DFT results

Within DFT (r2SCAN), a vacancy of Ga next to a vacancy of N in wurtzite GaN in P63mc (net spin 1 μB at charge -1 and 0 μB at charge -2) (remark: from an extrapolated curve; such barriers missed their lab check, and real ones can be far lower) is found to have a classical hole capture barrier at charge -2 from the configuration coordinate diagram of 1.17 eV.
a c-HfO2 (110) slab in vacuum (Fm-3m, 5 cation layers) (bare, held to its symmetry) was studied in r²SCAN+rVV10 (remark: not checked against measurements; keeps its phase only while its symmetry is held), where its mean bond length of surface oxygen with 3 cation neighbours equals 2.15 Å and its mean Bader charge of 3-coordinate oxygen at the surface equals -1.32 e.